Calculated properties

Calculations on a neutral Rh-on-Si antisite (Rh$_{\mathrm{Si}}$) in Al$_{3}$RhMg$_{3}$Si$_{2}$ (space group P31m) (supercell size: 54 atoms, reference: pure elements) with r²SCAN (remark: doubtful) yield a formation energy of -1.02 eV.
Calculations on the neutral H interstitial (H$_{\mathrm{i}}$) in CuPdHf$_{4}$ (space group P4/mmm) (supercell size: 54 atoms, reference: pure elements) with DFT-LDA (remark: doubtful: it includes the strain energy of another functional's geometry) yield a formation energy of -1.08 eV.
With PET-OMat-S (machine-learned potential), we obtain for a neutral Al-on-Ga antisite (Al$_{\mathrm{Ga}}$) (site 3 of 3) in ordered Ga$_{0.5}$Al$_{0.5}$P$_{0.5}$Sb$_{0.5}$ (space group P3m1) (supercell size: 48 atoms, reference: pure elements) a formation energy of -0.09 eV.
Calculations on the neutral H interstitial (H$_{\mathrm{i}}$) in Al$_{8}$Cr (space group I4/mmm) (27-atom cell, Cr-rich growth conditions) with r2SCAN+rVV10 (remark: doubtful: it includes the strain energy of another functional's geometry) yield a formation energy of 0.84 eV.
Calculations on the neutral H interstitial (H$_{\mathrm{i}}$) in Sc$_{4}$O$_{5}$ (space group I4/m) (36-atom cell, Sc-rich growth conditions) with MACE-MPA-0 (machine-learned potential) yield a formation energy of 0.49 eV.
With MACE-MPA-0 (machine-learned potential), we obtain for a neutral Sn vacancy (V$_{\mathrm{Sn}}$) in ordered Si$_{0.5}$Ge$_{0.375}$Sn$_{0.125}$ (space group Pmm2) (supercell size: 32 atoms, reference: pure elements) a formation energy of 2.07 eV.
Calculations on the neutral B interstitial (B$_{\mathrm{i}}$) in Al$_{11}$Co (space group P$\bar{3}$m1) (48-atom cell, Co-rich growth conditions) with PET-OMat-S (machine-learned potential) yield a formation energy of 0.93 eV.
With vdW-DF, we obtain for a neutral Sb vacancy (V$_{\mathrm{Sb}}$) in filled skutterudite Os$_{4}$BaSb$_{12}$ (supercell size: 34 atoms, reference: pure elements) (remark: doubtful: it includes the strain energy of another functional's geometry) a formation energy of 2.15 eV.
Calculations on a neutral Pt vacancy (V$_{\mathrm{Pt}}$) in PtTiSi (space group Pnma) (supercell size: 24 atoms, reference: pure elements) with r2SCAN+SOC (remark: doubtful: it includes the strain energy of another functional's geometry) yield a formation energy of 2.94 eV.
Calculations on a neutral W vacancy (Vac$_{\mathrm{W}}$) (site 1 of 3) in W$_{3}$VSe$_{8}$ (space group Pmm2) (supercell size: 24 atoms, reference: pure elements) with MACE-MPA-0 (machine-learned potential) (remark: doubtful: it includes the strain energy of another functional's geometry) yield a formation energy of 2.90 eV.
Calculations on a neutral Ag vacancy (V$_{\mathrm{Ag}}$) in BiAgSBr$_{2}$ (space group Cmcm) (supercell size: 30 atoms, reference: pure elements) with r2SCAN+D3(BJ) yield a formation energy of 0.73 eV.
Calculations on a neutral Au-on-Ga antisite (Au$_{\mathrm{Ga}}$) in Ga$_{3}$AuPd$_{2}$Mg$_{3}$ (space group P$\bar{6}$2m) (supercell size: 27 atoms, reference: pure elements) with GGA-PBEsol (remark: doubtful) yield a formation energy of 0.12 eV.
Calculations on a neutral Ir-on-Cr antisite (Ir$_{\mathrm{Cr}}$) in Ir$_{3}$Cr$_{2}$B$_{5}$ (space group Imm2) (supercell size: 50 atoms, reference: pure elements) with DFT-LDA (remark: doubtful: it includes the strain energy of another functional's geometry) yield a formation energy of 0.41 eV.
Calculations on a neutral Te vacancy (V$_{\mathrm{Te}}$) (site 3 of 3) in Sc$_{5}$AsTe$_{5}$ (space group C2/m) (supercell size: 33 atoms, reference: pure elements) with SevenNet-l3i5 (machine-learned potential) yield a formation energy of 2.88 eV.
Calculations on a neutral Gd-on-Cu antisite (Gd$_{\mathrm{Cu}}$) in Cu$_{2}$GdO$_{4}$ (space group I4$_{1}$/a) (supercell size: 28 atoms, reference: pure elements) with PET-OMat-S (machine-learned potential) yield a formation energy of -5.03 eV.
Calculations on a neutral Ru vacancy (V$_{\mathrm{Ru}}$) (site 4 of 4) in Ir$_{2}$Ru$_{7}$Nb$_{3}$ (space group P$\bar{4}$m2) (supercell size: 48 atoms, reference: pure elements) with GGA-PBEsol yield a formation energy of 2.56 eV.